DFT results

Formula & Space group & experiment & Functional & Result \\
\hline
rhombohedral potassium azide (KN3) & R-3m & KN3 (I4/mcm): formation enthalpy -0.33 kcal/mol & DFT (r2SCAN) & formation energy from the elements -0.2 eV per atom \\
SnO2 & P42/nmc & - & optB86b-vdW & net magnetic moment μ 0.0 μB/atom \\